Calculated properties

rock-salt NaF (Fm-3m)
functional: r²SCAN
compression modulus: 55 GPa
experiment: bulk modulus = 46.7 GPa (villiaumite, piston-cylinder compression)

Gd3BiO3 (C2/m)
functional: r²SCAN
compression modulus: 98 GPa

Co2 Ni5 (C2/c, No. 15)
functional: r²SCAN
compression modulus: 222 GPa

As2 In1 K2 Na1 (Ibam, No. 72)
functional: r2SCAN+rVV10
compression modulus: 25 GPa

Co3Ga2Ge (Cmmm)
functional: r²SCAN
compression modulus: 186 GPa

O11 Pb9 Ti1 (P4, No. 75)
functional: r2SCAN+rVV10
compression modulus: 34 GPa

CaB2C6 (Fmm2)
functional: r2SCAN+rVV10
compression modulus: 141 GPa

C1 V3 Zr3 (Fd-3m, No. 227)
functional: r²SCAN
compression modulus: 110 GPa

Ca1 S4 Sr3 (Cmmm, No. 65)
functional: r2SCAN+rVV10
compression modulus: 56 GPa

Al1 O3 Si1 (P-31m, No. 162)
functional: r²SCAN
compression modulus: 167 GPa

Al3 Co1 Y3 (Cmcm, No. 63)
functional: r²SCAN
compression modulus: 71 GPa

Ga1 Mn6 Sn5 Zr1 (P-6m2, No. 187)
functional: r²SCAN
compression modulus: 70 GPa